Computed values

The band of the O-H stretch of weakly hydrogen-bonded OH bonded to Si (one mode per cell) at the reacting site after the step O-H* + Hf(MeCp)2Me(OMe) → O-Hf(MeCp)Me(OMe)* + MeCpH on (101) surface of α-cristobalite SiO₂ with 4.9 Q³ silanols/nm² (1.6 nm² cell) was studied in DFT-PBEsol (remark: not checked against measurements; the product may have lower forms), where its integrated IR absorption intensity per cell, polarised along the surface normal equals 0.1 km/mol.